Simulation summary

Co2Si [Fm-3m] by r²SCAN+SOC => density of electronic states g(E) within roughly 0.2 eV on either side of the Fermi level 1.255 states/eV per atom, largest atomic spin magnetic moment 0.499 μB, largest absolute orbital contribution to an atom's magnetic moment 0.036 μB